RPBE predicts that Nb_Ni in NiAl in Pm-3m, No. 221 (remark: not checked against measurements) has a ΔEf relative to the most stable Nb site (Ni-rich limit set by E_f = 0 for a native defect) of 1.89 eV, a ΔEf relative to the most stable Nb site (Al-rich limit set by E_f = 0 for a native defect) of 0.08 eV and an E_f − E_f,min for Nb sites at mid-range chemical potentials of 0.98 eV.